We ran rev-vdW-DF2 on the reaction Ru(Me-amd)2(CO)* → Ru(Me-amd)(CO)* + Me-amd* on Ru(10-15) (Me-amd: N,N'-dimethylacetamidinate) (remark: this method puts whole depositions too far uphill) and found that its ΔE_rxn (species adsorbed separately) is -0.66 eV. When the reaction CO2* → CO* + O* on Mo(110) precovered with 10.7 O per nm² (1.12 nm² cell) is calculated with rev-vdW-DF2 (remark: not checked against measurements; the layer has a lower arrangement that the search missed), the ΔE_rxn (species adsorbed separately) is -1.86 eV.